First-principles data

crystal & case & functional & remark & result \\
\hline
substitutional carbon (C_O) with additional hydrogen near the a-HfO$_2$/a-In$_3$GaZn$_2$O$_8$ heterointerface & 0.5 Å into the amorphous In3GaZn2O8 from interface 1 & DFT-HSE06 & one site in one model; a metastable level; the glass itself may hold the carrier; the passivant doesn't stay bonded at the defect; includes a wider rearrangement of the stack; this method missed its lab check & transition level above valence band of amorphous In3GaZn2O8 (+4/+3) 1.52 eV \\
extra O atom at an interstitial site near the amorphous Al$_2$O$_3$/amorphous In$_3$GaZn$_2$O$_8$ interface & 2.8 Å into the amorphous In3GaZn2O8 from interface 1, bonded to 1 In + 1 O + 1 Zn at charge +2, bonded to 1 Al + 2 In + 1 Zn at charge -2 & DFT-r2SCAN & one site in one model; the glass itself may hold the carrier; not converged with the cell's size; its depth differs with its charge; the same calculation in HSE06 missed its lab check & transition level above valence band of amorphous In3GaZn2O8 (0/-2) 0.60 eV \\